First-principles data

DFT-r2SCAN predicts that MgCd5Te6 [R3] has a lowest optical-branch frequency at the BZ center (negative for an imaginary mode) of 29.61 1/cm, a mean high-frequency relative permittivity of 6.808 and a mean long-wavelength refractive index of 2.609.
HISS predicts that Rb2CaMgF6 [Fm-3m] (at 3 GPa) has a lowest optical-branch frequency at the BZ center (negative for an imaginary mode) of 77.30 1/cm.
DFT-r2SCAN gives TiVMo2O6 [R3] (under biaxial strain of +3.6% in the (0001) plane, other dimensions fixed) (remark: doubtful: the cells may be in different spin or electronic states, so their differences needn't come from the stated change) a lowest optical-branch frequency at the BZ center (negative for an imaginary mode) of 151.8 1/cm.
DFT-PBEsol gives Co4Ga3Ge [P4/mmm] (+1% uniaxial strain along [110], other dimensions held) a lowest optical-branch frequency at the BZ center (negative for an imaginary mode) of 70.99 1/cm.
DFT (LDA) predicts that Ga3AlSb4 [Amm2] (-1.2% uniaxial strain along [001]) has a lowest optical-branch frequency at the BZ center (negative for an imaginary mode) of 40.05 1/cm.
DFT-PBEsol predicts that Sn6SiO8 [F-43m] has a lowest optical-branch frequency at the BZ center (negative for an imaginary mode) of -55.17 1/cm, a mean high-frequency relative permittivity of 5.716, a mean long-wavelength refractive index of 2.391 and an optical anisotropy Δn (n_e − n_o) of 0.000.
DFT-PBEsol gives Sr2La2O2S3 [C2/m] a lowest optical-branch frequency at the BZ center (negative for an imaginary mode) of 77.32 1/cm, a mean high-frequency relative permittivity of 4.813 and a mean long-wavelength refractive index of 2.194.
rev-vdW-DF2 predicts that CaTiPt2Sn [I-4m2] has a lowest optical-branch frequency at the BZ center (negative for an imaginary mode) of 68.96 1/cm.